Computed values

We ran PBE0 on the point defect C_{O} in monoclinic zirconia in P21/c (remark: C_O(+6) may not be converged; the host may rearrange around C_O(+4)) and found that its (+6/+4) level relative to the valence band maximum is 2.84 eV.
We ran HSE06 on the point defect Cl_{O} in tritin tetroxide (Sn3O4) in P21/c (Wyckoff 4e, x = 0.23, y = 0.68, z = 0.5) and found that its emission linewidth at room temperature for hole capture by the 0 charge state is 0.39 eV.